Relaxed structures from a DFT study of K on Zn's site in MgZn7Se8 (F-43m)

They can include metastable forms and reference structures, such as a clean host or a free molecule. Learned potentials proposed many of the starting structures, and made any amorphous part.

A periodic cell (KMg4Se32Zn27, charge -1), relaxed in r2SCAN with forces of up to 0.11 eV/Å left:
64
Lattice="0 11.4043 0 -11.4043 0 0 0 0 11.4043" pbc="T T T"
Zn -2.853 8.552 0
Se -4.264 1.378 1.373
Se -9.949 1.456 1.443
Se -7.164 4.241 1.445
Se -1.398 4.262 1.385
Se -10.027 7.142 1.374
Se -4.242 7.163 1.449
Se -1.456 9.949 1.445
Se -7.143 10.007 1.386
Zn -5.675 2.799 2.784
Zn -0.003 2.844 2.837
Zn -8.604 5.73 2.785
Zn -2.808 5.689 2.8
Zn -0.011 8.55 2.845
Zn -5.714 8.598 2.801
Zn -8.562 11.401 2.837
Zn -2.855 11.395 2.844
Se -4.049 4.052 4.038
Se -7.353 7.357 4.039
Se -7.166 1.46 4.22
Se -9.945 4.24 4.22
Se -1.461 7.162 4.236
Se -4.242 9.945 4.236
Se -1.39 1.384 4.251
Se -10.022 10.014 4.251
Mg -5.705 0.008 5.689
Zn -8.633 2.773 5.696
Zn -2.797 2.808 5.668
K -5.854 5.555 5.747
Mg -11.398 5.701 5.689
Zn -8.598 8.61 5.669
Zn -2.819 8.586 5.721
Zn -0.023 11.382 5.691
Se -10.042 1.364 7.128
Se -4.232 1.462 7.149
Se -9.944 7.174 7.15
Se -1.404 10.001 7.136
Se -1.457 4.248 7.151
Se -7.158 9.949 7.152
Se -4.098 7.307 7.297
Se -7.5 3.907 7.491
Zn -2.852 0.003 8.548
Zn -0.004 2.852 8.543
Zn -11.402 8.553 8.549
Zn -8.553 11.403 8.545
Zn -5.696 2.784 8.614
Zn -8.622 5.71 8.616
Zn -2.808 5.737 8.582
Zn -5.668 8.597 8.583
Se -1.459 1.459 9.937
Se -4.231 4.246 9.936
Se -7.16 7.174 9.936
Se -9.946 9.947 9.937
Se -7.136 1.372 10.02
Se -10.035 4.269 10.02
Se -1.396 7.144 10.004
Se -4.261 10.01 10.004
Mg -0.002 0 11.39
Zn -8.558 2.848 11.39
Zn -2.853 2.848 11.396
Mg -5.705 5.701 11.393
Zn -0.021 5.698 11.402
Zn -8.556 8.553 11.397
Zn -5.709 11.384 11.401

A periodic cell (KMg4Se32Zn27, charge +1), relaxed in r2SCAN:
64
Lattice="0 11.4043 0 -11.4043 0 0 0 0 11.4043" pbc="T T T"
Mg -11.387 0.021 0.013
Zn -8.563 2.877 0.029
Mg -5.606 5.715 0.013
Zn -2.874 8.531 0.036
Zn -8.558 8.586 0.006
Se -10.071 7.204 1.313
Se -4.243 1.395 1.39
Se -7.143 10.035 1.414
Se -1.498 10.007 1.429
Se -9.948 1.491 1.486
Se -7.175 4.32 1.461
Se -1.459 4.292 1.464
Se -4.245 7.194 1.538
Zn -6.151 2.359 2.369
Zn -11.29 8.767 2.749
Zn -8.722 5.918 2.83
Zn -2.587 5.968 2.832
Zn -8.577 0.02 2.875
Zn -11.391 2.886 2.886
Zn -5.781 8.604 2.878
Zn -2.871 11.372 2.919
Se -9.891 4.247 4.25
Se -7.306 7.328 4.198
Se -1.149 7.34 4.176
Se -7.191 1.456 4.321
Se -1.456 1.467 4.284
Se -4.227 9.898 4.274
Se -9.999 10.103 4.307
K -6.395 4.557 4.553
Se -3.515 4.822 4.825
Zn -2.741 8.448 5.61
Mg -5.603 0.024 5.709
Mg -11.346 5.718 5.704
Zn -8.649 8.598 5.706
Zn -0.113 11.383 5.721
Zn -8.714 2.825 5.931
Zn -2.578 2.827 5.967
Se -4.019 6.495 6.493
Se -1.508 9.939 7.141
Se -7.162 9.998 7.12
Se -10.07 1.31 7.208
Se -4.235 1.537 7.191
Se -9.959 7.211 7.21
Se -7.29 4.198 7.324
Se -1.141 4.183 7.33
Zn -2.738 5.608 8.442
Zn -2.874 0.028 8.534
Zn -5.766 2.873 8.61
Zn -8.648 5.697 8.594
Zn -0.037 8.568 8.579
Zn -8.552 11.4 8.584
Zn -11.285 2.753 8.766
Zn -6.067 8.854 8.857
Se -4.217 4.281 9.896
Se -1.513 7.14 9.941
Se -9.955 9.952 9.949
Se -7.14 1.415 10.03
Se -1.499 1.434 9.999
Se -7.176 7.125 9.997
Se -4.269 9.961 9.961
Se -9.992 4.304 10.106
Zn -2.87 2.919 11.375
Zn -0.111 5.719 11.385
Zn -5.701 11.374 11.377

A periodic cell (KMg4Se32Zn27, net moment 1 μB), relaxed in r2SCAN:
64
Lattice="0 11.4043 0 -11.4043 0 0 0 0 11.4043" pbc="T T T"
Mg 0 0.006 0.017
Zn -8.533 2.877 0.037
Mg -5.706 5.702 0.013
Zn -2.878 8.536 0.038
Se -4.255 1.347 1.364
Se -1.359 4.244 1.369
Se -10.067 7.159 1.357
Se -7.168 10.055 1.363
Se -9.937 1.475 1.468
Se -7.146 4.269 1.538
Se -4.263 7.144 1.527
Se -1.471 9.94 1.462
Zn -5.676 2.732 2.802
Zn -8.684 5.739 2.795
Zn -2.74 5.675 2.802
Zn -5.736 8.669 2.789
Zn -8.558 0.032 2.873
Zn -11.379 2.853 2.876
Zn -0.036 8.552 2.868
Zn -2.865 11.371 2.867
Se -3.853 3.852 3.977
Se -7.579 7.582 3.956
Se -1.382 1.373 4.266
Se -7.165 1.473 4.274
Se -9.932 4.246 4.27
Se -1.474 7.164 4.269
Se -4.25 9.927 4.266
Se -10.039 10.036 4.269
K -5.738 5.699 5.085
Mg -5.704 -0.001 5.718
Mg -0.004 5.703 5.718
Zn -0.019 11.4 5.744
Zn -2.752 2.748 5.824
Zn -8.57 2.839 5.799
Zn -2.866 8.541 5.79
Zn -8.663 8.66 5.828
Se -1.416 9.988 7.147
Se -10.01 1.396 7.152
Se -4.249 1.437 7.208
Se -7.201 4.203 7.229
Se -1.442 4.248 7.209
Se -9.968 7.157 7.209
Se -4.229 7.173 7.214
Se -7.156 9.962 7.208
Zn -8.557 0.02 8.586
Zn -11.384 2.849 8.587
Zn -5.736 2.859 8.582
Zn -8.546 5.666 8.583
Zn -2.874 5.729 8.58
Zn -5.67 8.53 8.579
Zn -0.031 8.551 8.585
Zn -2.854 11.375 8.584
Se -1.452 1.445 9.944
Se -9.965 9.96 9.942
Se -7.138 1.436 10.009
Se -4.241 4.237 9.969
Se -9.976 4.274 10.013
Se -1.449 7.137 10.004
Se -7.17 7.166 9.967
Se -4.275 9.968 10.007
Zn -2.846 2.829 11.394
Zn -0.022 5.702 11.356
Zn -8.58 8.566 11.386
Zn -5.711 11.399 11.359

A periodic cell (KMg4Se32Zn27, charge -1), relaxed in r2SCAN:
64
Lattice="0 11.4043 0 -11.4043 0 0 0 0 11.4043" pbc="T T T"
Se -1.633 4.506 1.189
Se -9.778 1.315 1.304
Se -4.259 1.424 1.402
Se -7.151 4.255 1.439
Se -9.963 7.132 1.407
Se -4.278 7.214 1.426
Se -7.101 9.955 1.395
Se -1.454 9.964 1.439
Zn -5.708 2.842 2.827
Zn -2.892 5.758 2.803
Zn -5.758 8.514 2.827
Zn -11.399 8.558 2.826
Zn -8.509 11.385 2.815
Zn -8.527 5.716 2.86
Zn -2.946 11.305 2.85
K -0.321 2.665 3.017
Se -7.142 1.456 4.241
Se -1.448 7.162 4.219
Se -4.327 9.837 4.231
Se -4.269 4.279 4.252
Se -7.118 7.133 4.28
Se -9.967 9.984 4.259
Se -9.788 4.385 4.37
Se -1.889 0.974 4.73
Mg -5.657 0.008 5.685
Zn -8.514 2.886 5.708
Mg -11.363 5.74 5.706
Zn -5.693 5.698 5.683
Zn -2.835 8.549 5.685
Zn -8.537 8.568 5.684
Zn -2.955 2.857 5.792
Zn -11.393 11.321 5.767
Se -9.963 1.423 7.104
Se -7.096 4.29 7.139
Se -1.449 4.25 7.133
Se -4.271 7.131 7.107
Se -7.141 9.958 7.134
Se -9.919 7.192 7.164
Se -1.413 9.891 7.193
Se -4.328 1.465 7.259
Zn -11.4 2.844 8.528
Zn -8.555 5.698 8.531
Zn -2.841 5.709 8.525
Zn -5.706 8.553 8.528
Zn -8.537 11.401 8.529
Zn -2.837 11.398 8.528
Zn -5.754 2.865 8.59
Zn -11.383 8.517 8.573
Se -1.457 1.464 9.928
Se -4.279 4.271 9.887
Se -1.432 7.149 9.942
Se -7.158 7.16 9.921
Se -9.92 9.925 9.905
Se -7.12 1.41 9.963
Se -9.971 4.28 9.958
Se -4.271 9.978 9.951
Zn -2.89 2.891 11.336
Zn -8.529 2.838 11.38
Mg -5.695 5.711 11.39
Zn 0.001 5.738 11.358
Zn -8.547 8.551 11.385
Zn -2.841 8.565 11.381
Mg -11.363 11.39 11.355
Zn -5.69 11.4 11.384

A periodic cell (KMg4Se32Zn27, charge +1), relaxed in r2SCAN:
64
Lattice="0 11.4043 0 -11.4043 0 0 0 0 11.4043" pbc="T T T"
Mg -5.709 5.66 0.043
Zn -8.524 8.53 0.026
Mg -11.352 11.348 0.006
Zn -2.832 8.585 0.07
Se -9.784 1.259 1.375
Se -4.589 1.277 1.395
Se -7.229 4.241 1.469
Se -9.955 7.132 1.487
Se -4.212 7.128 1.468
Se -7.111 9.866 1.468
Se -1.475 9.989 1.5
K -10.695 4.008 1.686
Se -2.163 3.755 1.948
Zn -2.953 0.123 2.767
Zn -5.846 2.817 2.885
Zn -0.107 8.522 2.859
Zn -5.588 8.581 2.871
Zn -8.495 11.352 2.863
Zn -8.419 5.717 3.089
Zn -3.135 5.715 3.104
Se -1.639 2.088 3.609
Se -7.181 1.382 4.322
Se -1.477 7.079 4.267
Se -7.031 7.232 4.34
Se -9.979 9.913 4.254
Se -4.144 9.988 4.256
Se -9.795 4.305 4.45
Se -4.583 4.306 4.423
Zn -2.946 2.932 5.577
Zn -8.534 8.544 5.736
Zn -2.834 8.516 5.693
Mg -5.658 11.372 5.732
Zn -8.494 2.833 5.769
Mg -11.352 5.692 5.758
Zn -5.815 5.772 5.883
Zn -11.041 11.09 6.015
Se -4.141 1.443 7.113
Se -1.476 4.201 7.118
Se -1.431 9.98 7.125
Se -9.982 1.442 7.2
Se -7.108 4.235 7.241
Se -4.244 7.136 7.174
Se -9.917 7.168 7.209
Se -7.138 9.925 7.182
Zn -5.581 2.827 8.52
Zn -2.834 5.631 8.521
Zn -11.393 8.57 8.529
Zn -2.833 0.008 8.589
Zn -0.108 2.843 8.586
Zn -8.52 5.68 8.575
Zn -5.7 8.522 8.585
Zn -8.535 11.368 8.568
Se -7.025 1.362 9.869
Se -1.463 7.165 9.94
Se -9.92 9.889 9.937
Se -1.48 1.436 10.027
Se -9.952 4.218 9.969
Se -4.213 4.232 9.978
Se -7.148 7.13 9.979
Se -4.244 9.932 9.971
Zn -10.957 6.196 10.911
Zn -5.817 11.22 11.333
Zn -8.401 2.631 11.378
Zn -3.138 2.597 11.394

A periodic cell (KMg4Se32Zn27, atomic moments summing to 0.7 μB), relaxed in r2SCAN:
64
Lattice="0 11.4043 0 -11.4043 0 0 0 0 11.4043" pbc="T T T"
Mg -5.717 5.68 0.024
Zn -8.563 8.515 0.028
Zn -2.862 8.585 0.01
Zn -5.714 11.375 0.016
Se -1.903 4.66 0.999
Se -9.717 1.198 1.291
Se -4.292 1.4 1.443
Se -9.993 7.074 1.448
Se -4.312 7.232 1.445
Se -7.098 9.92 1.428
Se -7.176 4.216 1.475
Se -1.455 9.923 1.486
K -11.275 3.326 2.509
Zn -2.812 0.009 2.907
Zn -5.722 2.826 2.876
Zn -8.468 5.735 2.91
Zn -2.979 5.771 2.884
Zn -11.401 8.527 2.874
Zn -5.686 8.597 2.893
Zn -8.507 11.314 2.885
Se -1.457 7.108 4.248
Se -7.149 1.413 4.272
Se -1.423 1.408 4.29
Se -4.285 4.256 4.295
Se -7.063 7.176 4.309
Se -9.973 9.944 4.301
Se -4.21 9.938 4.264
Se -9.63 4.464 4.583
Zn -0.028 0.017 5.676
Zn -2.814 2.785 5.689
Zn -5.702 5.682 5.728
Zn -8.549 8.533 5.734
Zn -2.829 8.535 5.713
Mg -5.675 11.374 5.728
Zn -8.481 2.764 5.804
Mg -11.398 5.72 5.792
Se -4.278 7.132 7.126
Se -1.415 9.98 7.115
Se -9.98 1.39 7.164
Se -4.216 1.438 7.166
Se -1.457 4.21 7.18
Se -7.09 4.27 7.187
Se -9.924 7.175 7.218
Se -7.151 9.929 7.18
Zn -5.685 2.801 8.519
Zn -2.858 5.691 8.522
Zn -11.383 8.595 8.518
Zn -11.399 2.828 8.579
Zn -8.561 5.674 8.59
Zn -5.711 8.529 8.578
Zn -8.55 11.372 8.581
Zn -2.834 11.378 8.556
Se -7.071 1.398 9.936
Se -4.305 4.254 9.88
Se -1.468 7.22 9.886
Se -9.927 9.894 9.94
Se -1.45 1.428 9.971
Se -9.991 4.257 10.021
Se -7.168 7.139 9.966
Se -4.28 9.98 9.973
Zn -2.971 2.766 11.312
Zn -0.044 5.808 11.287
Zn -8.5 2.773 11.376
Mg -11.386 11.329 11.399

A periodic cell (KMg4Se32Zn27, net moment 1 μB), relaxed in r2SCAN with forces of up to 0.11 eV/Å left:
64
Lattice="0 11.4043 0 -11.4043 0 0 0 0 11.4043" pbc="T T T"
Mg -5.713 5.691 -0.001
Zn -2.862 8.531 0.032
Se -4.275 1.377 1.376
Se -7.189 4.225 1.439
Se -1.395 4.252 1.361
Se -10.023 7.124 1.392
Se -7.155 10.006 1.367
Se -9.96 1.441 1.451
Se -4.262 7.148 1.47
Se -1.464 9.939 1.452
Zn -5.772 2.754 2.782
Zn -0.022 2.825 2.833
Zn -8.621 5.672 2.813
Zn -2.822 5.653 2.783
Zn -0.03 8.53 2.842
Zn -5.764 8.576 2.801
Zn -8.584 11.372 2.841
Zn -2.87 11.375 2.839
Se -4.069 3.966 3.984
Se -7.352 7.282 4.066
Se -7.2 1.424 4.233
Se -1.397 1.361 4.247
Se -9.976 4.213 4.228
Se -1.497 7.142 4.241
Se -4.261 9.918 4.234
Se -10.035 9.987 4.253
Zn -11.375 0.014 5.678
Zn -8.581 2.833 5.717
Zn -2.827 2.757 5.67
Mg -0.005 5.693 5.694
K -5.342 5.931 5.69
Zn -8.622 8.556 5.665
Zn -2.756 8.661 5.696
Mg -5.715 11.395 5.69
Se -10.004 1.415 7.123
Se -1.504 4.241 7.138
Se -7.182 9.925 7.141
Se -4.266 1.452 7.155
Se -7.246 4.179 7.196
Se -9.959 7.149 7.16
Se -1.358 10.055 7.153
Se -3.892 7.544 7.554
Zn -5.79 2.823 8.538
Zn -0.028 2.849 8.524
Zn -8.577 11.393 8.529
Zn -2.87 0.019 8.553
Zn -8.585 5.64 8.555
Zn -11.402 8.54 8.553
Zn -2.788 5.669 8.656
Zn -5.765 8.64 8.654
Se -1.469 1.466 9.933
Se -4.275 4.224 9.926
Se -7.183 7.141 9.941
Se -9.95 9.939 9.934
Se -7.163 1.397 9.976
Se -10.007 4.244 9.974
Se -1.374 7.137 10.042
Se -4.259 10.026 10.04
Zn -5.742 0.016 11.39
Zn -8.582 2.826 11.394
Zn -2.878 2.845 11.381
Zn -11.375 5.668 11.395
Zn -8.577 8.532 11.393
Mg -0.009 11.4 11.386

A periodic cell (KMg4Se32Zn27, net moment 1 μB), relaxed in r2SCAN:
64
Lattice="0 11.4043 0 -11.4043 0 0 0 0 11.4043" pbc="T T T"
Zn -8.569 2.835 -0.001
Zn -2.857 2.827 0.005
Zn -8.576 8.547 0.006
Zn -2.86 8.541 0.017
Se -4.267 1.37 1.39
Se -1.369 4.25 1.363
Se -10.035 7.136 1.389
Se -1.456 9.944 1.442
Se -7.154 10.036 1.362
Se -9.95 1.453 1.46
Se -7.169 4.235 1.457
Se -4.25 7.152 1.48
Zn -5.732 2.769 2.8
Zn -0.013 2.827 2.849
Zn -8.636 5.67 2.799
Zn -2.789 5.661 2.785
Zn -0.033 8.546 2.846
Zn -5.74 8.614 2.781
Zn -2.854 11.369 2.844
Zn -8.576 11.391 2.851
Se -3.989 3.944 3.986
Se -7.469 7.423 3.978
Se -7.183 1.443 4.243
Se -9.962 4.221 4.242
Se -1.484 7.152 4.247
Se -4.251 9.919 4.245
Se -1.396 1.366 4.26
Se -10.039 10.009 4.261
K -5.513 5.904 5.501
Zn -11.377 0.028 5.716
Mg -5.7 0.001 5.698
Zn -8.567 2.838 5.743
Zn -2.801 2.769 5.728
Mg 0.001 5.702 5.699
Zn -8.637 8.605 5.73
Zn -2.788 8.614 5.734
Se -9.985 1.418 7.146
Se -1.366 10.037 7.147
Se -4.244 1.444 7.179
Se -7.232 4.172 7.229
Se -1.46 4.236 7.165
Se -9.959 7.157 7.179
Se -7.166 9.944 7.165
Se -3.979 7.422 7.467
Zn -5.747 2.834 8.563
Zn -0.006 2.834 8.562
Zn -8.568 5.656 8.566
Zn -2.8 5.67 8.634
Zn -0.011 8.548 8.569
Zn -5.731 8.603 8.634
Zn -8.57 11.396 8.564
Zn -2.854 11.392 8.57
Se -1.463 1.452 9.947
Se -9.953 9.94 9.947
Se -7.15 1.414 9.982
Se -4.247 4.222 9.956
Se -9.989 4.253 9.982
Se -1.391 7.137 10.03
Se -7.18 7.158 9.957
Se -4.267 10.013 10.031
Mg -11.399 0.005 11.396
Zn -5.721 0.025 11.375
Zn -11.38 5.681 11.375
Mg -5.702 5.701 11.402

A periodic cell (KMg4Se32Zn27, charge -1), relaxed in r2SCAN:
64
Lattice="0 11.4043 0 -11.4043 0 0 0 0 11.4043" pbc="T T T"
Zn -2.851 8.553 0.002
Se -4.261 1.382 1.38
Se -1.383 4.263 1.38
Se -10.021 7.144 1.379
Se -7.141 10.021 1.379
Se -1.454 9.951 1.448
Se -9.945 1.459 1.452
Se -7.16 4.243 1.451
Se -4.241 7.165 1.454
Zn -8.557 0 2.846
Zn -5.682 2.797 2.792
Zn 0.001 2.849 2.846
Zn -8.61 5.72 2.792
Zn -2.801 5.682 2.793
Zn -5.723 8.604 2.795
Zn -0.009 8.553 2.847
Zn -2.851 11.395 2.848
Se -4.031 4.029 4.029
Se -7.376 7.372 4.027
Se -7.163 1.459 4.229
Se -9.945 4.237 4.232
Se -1.461 7.162 4.235
Se -4.241 9.942 4.237
Se -1.384 1.384 4.255
Se -10.022 10.021 4.255
Mg -5.699 0.006 5.695
Zn -0.001 -0.001 5.698
Zn -8.609 2.791 5.714
Zn -2.797 2.795 5.679
Mg -11.4 5.702 5.695
K -5.715 5.692 5.702
Zn -8.609 8.607 5.678
Zn -2.8 8.602 5.72
Se -10.018 1.383 7.138
Se -1.385 10.02 7.138
Se -4.235 1.459 7.161
Se -1.456 4.243 7.156
Se -9.946 7.168 7.159
Se -7.16 9.947 7.155
Se -7.392 4.01 7.389
Se -4.035 7.366 7.367
Zn -0.003 2.849 8.549
Zn -2.85 0.001 8.552
Zn -5.716 2.795 8.608
Zn -8.611 5.685 8.604
Zn -2.797 5.72 8.604
Zn -5.684 8.603 8.604
Zn 0 8.554 8.551
Zn -8.552 11.399 8.55
Se -1.457 1.459 9.942
Se -4.234 4.239 9.943
Se -7.167 7.167 9.94
Se -9.945 9.945 9.941
Se -7.141 1.386 10.015
Se -10.019 4.261 10.013
Se -1.384 7.143 10.016
Se -4.261 10.019 10.014
Mg -11.4 0.004 11.395
Zn -2.849 2.848 11.402
Zn -8.554 2.85 11.403
Mg -5.7 5.704 11.395
Zn 0 5.701 11.4
Zn -8.555 8.554 11.401
Zn -5.702 11.403 11.399

A periodic cell (KMg4Se32Zn27, charge -1), relaxed in r2SCAN with forces of up to 0.14 eV/Å left:
64
Lattice="0 11.4043 0 -11.4043 0 0 0 0 11.4043" pbc="T T T"
Zn -2.846 2.841 0.018
Mg -5.698 5.708 0
Zn -8.565 8.562 0.019
Zn -2.852 8.557 0.008
Se -4.271 1.38 1.384
Se -1.351 4.274 1.35
Se -10.024 7.134 1.385
Se -7.131 10.054 1.352
Se -9.943 1.462 1.456
Se -7.166 4.239 1.459
Se -4.239 7.165 1.476
Se -1.454 9.952 1.453
Zn -5.71 2.785 2.807
Zn -0.019 2.839 2.843
Zn -8.62 5.692 2.809
Zn -2.789 5.655 2.79
Zn -5.748 8.613 2.791
Zn -0.007 8.557 2.849
Zn -8.565 11.387 2.845
Zn -2.852 11.396 2.849
Se -4.005 3.972 4.002
Se -7.434 7.401 4.003
Se -7.177 1.448 4.236
Se -9.959 4.227 4.236
Se -1.476 7.167 4.238
Se -4.239 9.928 4.24
Se -1.386 1.379 4.269
Se -10.024 10.02 4.271
K -5.526 5.904 5.506
Zn -11.366 0.039 5.7
Mg -5.698 0.001 5.697
Zn -8.556 2.849 5.734
Zn -2.809 2.786 5.706
Mg -0.001 5.708 5.697
Zn -8.62 8.594 5.712
Zn -2.79 8.616 5.75
Se -9.976 1.429 7.14
Se -1.353 10.057 7.132
Se -4.237 1.45 7.175
Se -7.217 4.188 7.216
Se -1.461 4.24 7.164
Se -9.959 7.168 7.179
Se -7.165 9.944 7.164
Se -4.003 7.404 7.435
Zn -8.559 0.001 8.557
Zn -5.734 2.85 8.555
Zn -0.001 2.846 8.557
Zn -8.556 5.67 8.556
Zn -2.808 5.696 8.619
Zn -5.711 8.596 8.62
Zn -0.019 8.563 8.565
Zn -2.847 11.39 8.565
Se -1.457 1.463 9.943
Se -9.943 9.949 9.943
Se -7.141 1.429 9.974
Se -4.237 4.229 9.956
Se -9.977 4.264 9.975
Se -1.386 7.136 10.025
Se -7.178 7.169 9.957
Se -4.272 10.021 10.024
Mg -11.399 0.007 11.398
Zn -5.702 0.039 11.366
Zn -8.56 2.846 11.402
Zn -11.366 5.706 11.365

A periodic cell (KMg4Se32Zn27, net moment 1 μB), relaxed in r2SCAN with forces of up to 0.10 eV/Å left:
64
Lattice="0 11.4043 0 -11.4043 0 0 0 0 11.4043" pbc="T T T"
Zn -8.564 2.84 0.018
Zn -2.875 8.531 0.025
Se -4.271 1.352 1.369
Se -1.367 4.236 1.357
Se -10.053 7.136 1.369
Se -1.47 9.937 1.448
Se -7.171 10.039 1.361
Se -9.953 1.454 1.469
Se -7.162 4.244 1.483
Se -4.264 7.139 1.5
Zn -5.72 2.747 2.792
Zn -8.66 5.685 2.79
Zn -2.767 5.659 2.779
Zn -0.039 8.54 2.846
Zn -5.743 8.638 2.779
Zn -2.868 11.366 2.845
Zn -0.008 2.83 2.866
Zn -8.577 11.402 2.867
Se -3.918 3.875 3.963
Se -7.527 7.485 3.962
Se -1.488 7.151 4.248
Se -4.254 9.918 4.248
Se -1.395 1.355 4.263
Se -7.179 1.451 4.252
Se -9.957 4.226 4.251
Se -10.051 10.012 4.265
K -5.562 5.843 5.308
Zn -11.399 0.008 5.742
Mg -0.011 5.698 5.702
Mg -5.707 11.394 5.702
Zn -2.789 2.743 5.777
Zn -8.57 2.839 5.762
Zn -8.661 8.616 5.772
Zn -2.822 8.584 5.754
Se -9.997 1.409 7.15
Se -1.392 10.013 7.148
Se -4.259 1.432 7.191
Se -7.204 4.202 7.206
Se -1.462 4.232 7.176
Se -9.973 7.148 7.189
Se -7.172 9.942 7.174
Se -4.09 7.315 7.358
Zn -5.753 2.842 8.57
Zn -0.005 2.834 8.572
Zn -8.564 5.654 8.569
Zn -2.827 5.693 8.608
Zn -0.025 8.543 8.574
Zn -5.712 8.577 8.607
Zn -8.571 11.398 8.569
Zn -2.862 11.38 8.575
Se -1.466 1.447 9.944
Se -9.959 9.94 9.942
Se -7.158 1.418 9.99
Se -9.985 4.249 9.99
Se -4.248 4.227 9.951
Se -1.412 7.131 10.024
Se -7.179 7.157 9.951
Se -4.275 9.993 10.024
Zn -5.727 0.004 11.362
Mg -0.001 0 11.402
Zn -2.866 2.825 11.393
Zn -11.4 5.68 11.361
Mg -5.707 5.699 11.396
Zn -8.579 8.541 11.392

A periodic cell (KMg8Se64Zn55, charge -1), relaxed in r2SCAN:
128
Lattice="-11.4043 0 11.4043 0 11.4043 11.4043 -11.4043 11.4043 0" pbc="T T T"
Mg 0 -0.002 0
Zn -2.855 0 2.854
Se -4.276 4.27 4.274
Se -7.133 7.127 4.275
Se -9.98 9.976 4.271
Se -12.831 12.828 4.272
Zn -5.704 5.702 5.703
Zn -14.223 8.587 5.723
Zn -8.559 8.56 5.708
Zn -11.424 11.385 5.698
Zn -8.626 14.186 5.721
Zn -14.251 14.252 5.708
Se -7.133 4.271 7.131
Se -4.276 7.128 7.132
Se -12.807 10.001 7.139
Se -10.044 12.764 7.137
Se -9.953 7.16 7.161
Se -7.164 9.952 7.163
Se -15.648 12.856 7.161
Se -12.857 15.645 7.163
Zn -14.218 5.738 8.584
Zn -8.558 5.71 8.559
Zn -17.073 8.594 8.585
Zn -11.41 8.561 8.561
Zn -5.71 8.56 8.559
Zn -14.25 11.402 8.561
Zn -8.562 11.413 8.564
Zn -11.399 14.247 8.564
Zn -5.71 14.187 8.625
Zn -17.102 14.252 8.557
Zn -14.25 17.102 8.557
Zn -8.623 17.1 8.624
Se -9.948 9.943 9.949
Se -9.979 4.269 9.979
Se -12.797 7.135 10.014
Se -7.16 7.16 9.954
Se -15.673 10.011 10.013
Se -4.271 9.977 9.978
Se -18.538 12.829 9.979
Se -7.133 12.765 10.042
Se -12.862 12.856 9.95
Se -15.645 15.645 9.951
Se -10.042 15.675 10.04
Se -12.831 18.536 9.979
Zn -11.412 5.695 11.4
Zn -14.251 8.559 11.402
Zn -8.561 8.56 11.41
Zn -2.855 8.551 11.405
Zn -17.115 11.398 11.4
Mg -11.405 11.399 11.405
Zn -5.697 11.388 11.42
Zn -14.248 14.247 11.408
Zn -8.564 14.246 11.393
Zn -19.953 14.262 11.409
Zn -2.857 14.259 11.401
Mg -17.105 17.104 11.42
Zn -11.422 17.112 11.42
Zn -8.55 19.952 11.401
Se -12.832 4.267 12.832
Se -10.024 7.134 12.786
Se -18.541 9.976 12.833
Se -7.139 10.008 12.799
Se -15.674 12.784 12.786
Se -4.272 12.828 12.831
Se -12.8 15.668 12.799
Se -9.98 18.536 12.831
Se -15.651 7.158 12.856
Se -12.864 9.943 12.862
Se -21.351 12.862 12.863
Se -9.949 12.857 12.859
Se -18.569 15.643 12.869
Se -7.166 15.643 12.855
Se -15.642 18.57 12.862
Se -12.862 21.351 12.861
Zn -8.594 5.738 14.207
Zn -11.402 8.559 14.25
Zn -5.715 8.6 14.212
Zn -14.249 11.408 14.248
Zn -8.562 11.4 14.247
Zn -17.073 14.216 14.207
Zn -11.409 14.246 14.245
Zn -5.71 14.251 14.249
Zn -14.21 17.094 14.211
Zn -8.559 17.101 14.248
Zn -14.253 5.707 14.253
Zn -17.104 8.557 14.252
Zn -19.954 11.412 14.264
Zn -22.804 14.261 14.263
Zn -11.408 19.955 14.259
Se -15.445 15.462 15.449
Se -18.753 18.771 15.449
Se -15.648 9.95 15.648
Se -18.565 12.873 15.647
Se -7.162 12.854 15.647
Se -21.34 15.645 15.645
Se -9.952 15.644 15.644
Se -12.863 18.569 15.643
Se -15.64 21.35 15.641
Se -12.856 7.157 15.651
Se -10.021 10.018 15.671
Se -12.79 12.787 15.671
Zn -14.253 8.556 17.102
Zn -8.591 8.608 17.077
Mg -17.108 11.417 17.108
Zn -11.406 11.404 17.112
Zn -14.204 14.219 17.077
Zn -8.559 14.25 17.1
Mg -22.792 17.102 17.11
Mg -11.418 17.104 17.104
Mg -17.106 22.791 17.105
K -17.235 16.977 17.161
Se -12.833 9.976 18.539
Se -9.98 12.828 18.538
Se -15.643 12.871 18.564
Se -12.866 15.644 18.57
Se -21.342 18.571 18.565
Se -18.57 21.348 18.572
Se -15.49 18.726 18.715
Se -18.879 15.333 18.885
Zn -14.263 11.41 19.953
Zn -8.55 11.402 19.953
Zn -11.41 14.261 19.953
Zn -22.806 19.952 19.952
Se -15.642 15.645 21.344
Se -18.567 18.569 21.344
Se -12.862 12.86 21.352
Se -21.351 21.349 21.35
Mg -17.111 17.101 22.793
